Calculations on ScPt6Sn (space group P4/mmm) with r2SCAN yield a Sn 5p orbital occupancy per atom of 2.5 and a Sn 5p-band center vs. E_F (occupied states) of -5.24 eV.